formula, symmetry, method, volume [Å³/atom]
hexagonal CuNiLa₂Ge₂, No. 187, MACE-MPA-0 (machine-learned potential), 22
trigonal CuRbGeF₆, No. 149, PBEsol+D3(BJ), 16
NbV5C4, P4/m, SevenNet-l3i5 (machine-learned potential), 10
cubic RuY, No. 221, PET-OMAD-S (machine-learned potential), 19